{"compound": "dissociative (e,2e) reaction of gas-phase MoF4(NH2) leading to neutral MoF3(NH2) and the F⁺ ion", "method": "PBE0-D3(BJ)//ωB97X-D3(BJ)", "remark": "not checked against measurements", "thermodynamic threshold (T = 0 K) [eV]": 21.95}
{"compound": "the gas-phase dissociative electron attachment e⁻ + IrCp(PF3) → IrCp⁻ + PF3", "method": "B2GP-PLYP-D3(BJ)//ωB97X-D3(BJ)", "remark": "not checked against measurements; a ground state's spin is unsure", "thermodynamic threshold (T = 0 K) [eV]": 1.89}
{"compound": "gas-phase dissociative ionization e⁻ + Zn(CH2SiMe3)Cl → Zn(CH2SiMe3) + Cl⁺ + 2 e⁻", "method": "ωB97M-V//ωB97X-D3(BJ)", "remark": "not checked against measurements", "thermodynamic threshold (T = 0 K) [eV]": 17.68}
{"compound": "gas-phase dissociative electron attachment e⁻ + SnMe(SiH3) → Sn(SiH3) + CH3⁻", "method": "ωB97M-V//ωB97X-D3(BJ)", "remark": "not checked against measurements", "thermodynamic threshold (T = 0 K) [eV]": 2.23}